First-principles data

crystal  theory  remark  result
rhombohedral RbHoSe₂(10-14) on top of monoclinic ZrO₂(110)  r2SCAN+rVV10 with HSE06 band edges  4f levels left out  VBM of RbHoSe₂ relative to ZrO₂ 2.24 eV; CBM of RbHoSe₂ relative to ZrO₂ -0.394 eV
orthorhombic CaTiO₃(010) on top of TiO₂(101) (I4₁/amd), coincidence cell 3  r2SCAN+rVV10 with HSE06 band edges  -  VBM of CaTiO₃ relative to TiO₂ 1.39 eV; CBM of CaTiO₃ relative to TiO₂ 1.72 eV
F-43m CuCl(110) on Pnma YScO3(100)  r2SCAN+rVV10 with HSE06 band edges  -  VBM of CuCl relative to YScO₃ 2.42 eV; CBM of CuCl relative to YScO₃ -1.52 eV
trigonal CaMg₂Bi₂(0001) on top of cubic ZrOS(100)  r2SCAN+rVV10 with HSE06 band edges  -  VBM of CaMg₂Bi₂ relative to ZrOS 3.07 eV; CBM of CaMg₂Bi₂ relative to ZrOS 0.159 eV
monoclinic MgMoO₄(110) on top of InSe(0001) (P6₃/mmc)  r2SCAN+rVV10 with HSE06 band edges  -  VBM of MgMoO₄ relative to InSe -2.18 eV; CBM of MgMoO₄ relative to InSe 1.82 eV
rhombohedral KYS₂(10-14) on top of rhombohedral RbErS₂(10-14)  r2SCAN+rVV10 with HSE06 band edges  4f levels left out  VBM of KYS₂ relative to RbErS₂ -0.166 eV; CBM of KYS₂ relative to RbErS₂ -0.0772 eV
cubic RbF(100) on top of cubic ScF₃(110), coincidence cell 2  r2SCAN+rVV10 with HSE06 band edges  -  VBM of RbF relative to ScF₃ 1.36 eV; CBM of RbF relative to ScF₃ 0.306 eV
rock-salt NaH(100) on top of cubic CaO(100), coincidence cell 2  r2SCAN+rVV10 with HSE06 band edges  -  VBM of NaH relative to CaO 0.455 eV; CBM of NaH relative to CaO 0.0386 eV
cubic NaBr(110) on top of cubic CdS(110), coincidence cell 2  r2SCAN+rVV10 with HSE06 band edges  -  VBM of NaBr relative to CdS -1.08 eV; CBM of NaBr relative to CdS 2.14 eV
fluorite CaF₂(110) on top of orthorhombic SiS₂(010)  r2SCAN+rVV10 with HSE06 band edges  -  VBM of CaF₂ relative to SiS₂ -2.05 eV; CBM of CaF₂ relative to SiS₂ 3.57 eV
tetragonal SnO₂(100) on top of palmierite-type Ba₃V₂O₈(01-12)  r2SCAN+rVV10 with HSE06 band edges  -  VBM of SnO₂ relative to Ba₃V₂O₈ -0.810 eV; CBM of SnO₂ relative to Ba₃V₂O₈ -3.30 eV
orthorhombic perovskite NaMgF₃(010) on top of monoclinic AlGa₃N₄(010) [wurtzite (11-20)]  r2SCAN+rVV10 with HSE06 band edges  -  VBM of NaMgF₃ relative to AlGa₃N₄ -4.25 eV; CBM of NaMgF₃ relative to AlGa₃N₄ 1.62 eV
trigonal MgBr₂(0001) on top of antifluorite Li₂O(111)  r2SCAN+rVV10 with HSE06 band edges  -  VBM of MgBr₂ relative to Li₂O -2.91 eV; CBM of MgBr₂ relative to Li₂O -4.12 eV
c-BN(100) on top of tetragonal SrHCl(001)  r2SCAN+rVV10 with HSE06 band edges  -  VBM of BN relative to SrHCl 0.721 eV; CBM of BN relative to SrHCl 1.47 eV
c-BN(100) on top of orthorhombic CaZrO₃(010)  r2SCAN+rVV10 with HSE06 band edges  -  VBM of BN relative to CaZrO₃ 2.26 eV; CBM of BN relative to CaZrO₃ 2.42 eV
rock-salt MgO(100) on top of hexagonal InGaO₃(11-20)  r2SCAN+rVV10 with HSE06 band edges  -  VBM of MgO relative to InGaO₃ 0.239 eV; CBM of MgO relative to InGaO₃ 3.63 eV
rhombohedral RbNdO₂(0001) on top of SnSe(100) (Pnma)  r2SCAN+rVV10 with HSE06 band edges  4f levels left out  VBM of RbNdO₂ relative to SnSe 0.364 eV; CBM of RbNdO₂ relative to SnSe 4.17 eV
hexagonal CdS(11-20) on top of trigonal SiO₂(01-11)  r2SCAN+rVV10 with HSE06 band edges  -  VBM of CdS relative to SiO₂ 2.30 eV; CBM of CdS relative to SiO₂ -3.37 eV
F-43m ZnTe(111)B on I222 Ag2BaSnSe4(010)  r2SCAN+rVV10 with HSE06 band edges  -  VBM of ZnTe relative to Ag₂BaSnSe₄ 0.369 eV; CBM of ZnTe relative to Ag₂BaSnSe₄ 1.53 eV
trigonal MgI₂(0001) on top of trigonal Te(10-10), coincidence cell 2  r2SCAN+rVV10 with HSE06 band edges  -  VBM of MgI₂ relative to Te -2.09 eV; CBM of MgI₂ relative to Te 1.63 eV
β-SiB₃(010) on top of PbFCl-type LaSF(001)  r2SCAN+rVV10 with HSE06 band edges  -  VBM of SiB₃ relative to LaSF 1.50 eV; CBM of SiB₃ relative to LaSF 1.33 eV
cubic FeS₂(100) on top of cubic BaTe(100)  r2SCAN+rVV10 with HSE06 band edges  -  VBM of FeS₂ relative to BaTe -1.16 eV; CBM of FeS₂ relative to BaTe -0.963 eV
cubic GaAs(100) on top of rock-salt HoN(100)  r2SCAN+rVV10 with HSE06 band edges  4f levels left out  VBM of GaAs relative to HoN 0.916 eV; CBM of GaAs relative to HoN 1.39 eV
fluorite CaF₂(110) on top of orthorhombic Sb₂Se₃(101)  r2SCAN+rVV10 with HSE06 band edges  -  VBM of CaF₂ relative to Sb₂Se₃ -3.69 eV; CBM of CaF₂ relative to Sb₂Se₃ 4.46 eV